Computed values

Formula & System & Functional & Remark & E$_{up}$ − E$_{down}$ per unit area [J/m^2] \\
\hline
short-circuited TiN(111)/Al$_{0.67}$Sc$_{0.33}$N(0001)/TiN(111) capacitor with a wurtzite film and Ti-terminated electrodes & 8 cation planes thick, ordered alloy with zigzag chains of the rarer cation, rock-salt TiN strained to fit the film, abrupt single-domain model, with 1 N removed and 1 O added for each outermost cation at its top interface & RPBE on r2SCAN+rVV10 geometries & not checked against measurements; the electrode is strained by up to 5.6% & -1.04 \\